Simulation summary

Calculations on NaVOF4·H2O (Pna21) with r2SCAN shifted to the HSE06 gap yield an index of refraction for a-polarized light (589 nm) of 1.63, a n (E ∥ b, λ = 589 nm) of 1.62 and a nc(589 nm) of 1.59.
With r2SCAN meta-GGA, we obtain for the chromium cobalt zinc carbide CrCo₂ZnC (P4/mmm, no. 123) a real relative permittivity (n² − k²) at 633 nm of 2.6 and an ε2 at 633 nm of 23.